First-principles data

1. S substituting for Sc at the coincidence interface of Al3Sc(111) with two sheets of graphene, one solute atom per 0.87 nm², matched at 3:16 surface cells, rotated by 30°, graphene strained by 1.8% and 1.8%: rev-vdW-DF2 (remark: not checked against measurements; an idealized interface, with no sites tried inside the graphene; the solute relaxes over 1 Å off that site) lowest segregation energy, referenced to a substitutional site in bulk Al₃Sc (negative values favour segregation) -1.65 eV
2. W (Im-3m), Al migration by the vacancy mechanism, on W's site, paired with a vacancy of W: PBEsol on r2SCAN geometries (remark: not checked against measurements) migration barrier in all three dimensions 1.96 eV, highest saddle-point energy for solute jumps, relative to the most stable solute–vacancy pair 0.59 eV, solute–vacancy binding energy (positive = attractive) 0.18 eV
3. Al(CH₃)₃ + Si₂H₆ → AlH(CH₃)₂ + CH₃SiH₂SiH₃ (gas-phase ligand exchange): PBE0-D3(BJ)//ωB97X-D3(BJ) (remark: not checked against measurements) ΔrH(298 K) 3.9 kJ mol⁻¹
4. InGaZnO₄ quenched into the amorphous state at 3 K ps⁻¹, O atom (bonded to 1 In, 1 Ga and 2 Zn; 2.74 Å from the defect) at interstitial H (charge -1; as H on metal; nearest metals Ga at 1.6 Å, In at 2.1 Å, Zn at 2.6 Å, Zn at 3.2 Å and Zn at 3.3 Å): LAK on r2SCAN geometries (remark: such values missed their lab check; a learned potential made the glass; usually not the lowest form at this charge; includes a lasting rearrangement of the glass) ¹⁷O quadrupole coupling constant (C_Q) -1.90 MHz
5. an adatom of Sb on free-standing monolayer antimonene (buckled honeycomb): dielectric-dependent range-separated hybrid r2SCAN (remark: such values missed their lab check) (0/+) thermodynamic transition level above the valence band edge 0.12 eV, donor ionization energy (0/+) 2.40 eV, Fermi-level position of the +1/0 charge-state transition, with the vacuum level as zero -5.50 eV, acceptor ionization energy (−/0) 1.75 eV, (−/0) thermodynamic transition level below the conduction band edge 0.78 eV, Fermi-level position of the 0/-1 charge-state transition, with the vacuum level as zero -3.88 eV
6. amorphous Ta₂O₅ surface bearing 4.7 OH groups per nm², MoOCl4 adsorbed, 1.27 nm² of surface per supercell: transition-state theory on r2SCAN+rVV10 (remark: not checked against measurements; includes a surface proton's move; one patch of a glass that a learned potential made; the slab has a lower form) Arrhenius activation energy Ea,des for desorption of the intact molecule, T = 250 °C 1.53 eV, log10(ν_des / s⁻¹) for desorption of the intact molecule at 250 °C 17.4, log10 of the rate coefficient for molecular desorption in s⁻¹ at 150 °C -0.9, log10 of the rate coefficient for molecular desorption in s⁻¹ at 250 °C 2.6, log10 of the rate coefficient for molecular desorption in s⁻¹ at 350 °C 5.0, log10 of the rate coefficient for molecular desorption in s⁻¹ at 450 °C 6.7
7. m-HfO₂, interstitial Ni atom, charge +3, spin 1/2, about C1 symmetry, nucleus: O with 1 Ni at 1.83 Å and 3 Hf at 2.18 to 2.22 Å, 1.83 Å from the atom with the most spin, the higher in isotropic coupling's size of 2 such: DD-PBE0 on HSE06 geometries isotropic hyperfine interaction with the oxygen-17 nucleus -4.19 MHz, anisotropic part b of the ¹⁷O hyperfine interaction (A∥ = a_iso + 2b) 2.71 MHz, nuclear quadrupole coupling constant of ¹⁷O -6.15 MHz, ∫(ρ↑ − ρ↓) dV over the atom's Voronoi cell -0.020 electrons
8. amorphous indium gallium zinc oxide with an atomic ratio of In:Ga:Zn = 2:1:2, O atom (bonded to 3 In and 1 Zn; 2.80 Å from the defect) at interstitial H (charge -1; as a hydroxyl; nearest metals Zn at 2.6 Å, In at 2.7 Å, In at 2.7 Å, In at 2.8 Å and Zn at 3.0 Å): DFT-r2SCAN (remark: not checked against measurements; a learned potential made the glass; metals trap two of the electrons, and in HSE06 such forms are almost never as stable as charge +1; includes a lasting rearrangement of the glass; without the cell's charged background, about 0.2 eV higher per unit of positive charge; with the core hole its sign may differ) ΔEB(O 1s, initial state) with respect to the pristine-film O average -0.43 eV, defect-induced initial-state shift in the O 1s binding energy of the same atom -0.28 eV